Calculated properties

With RPBE, we obtain for Al on the Si sublattice at the Σ5 (310)[001] symmetric tilt GB of CoSi2 with the fluorite structure (1 solute atom per 0.89 nm²) (remark: not checked against measurements) a segregation energy from a substitutional site in bulk CoSi2 (negative if bound) (most stable site) of -0.51 eV.